{"formula": "interstitial H in amorphous In-Si oxide (In:Si = 5:1)", "case": "mean over 8 sites with 1 In around the site", "xc": "HSE06", "remark": "a learned potential made the glass; probably too shallow; leaves out levels buried in the valence band", "filled Kohn-Sham level of H relative to the conduction band minimum (charge -1) [eV]": -1.90}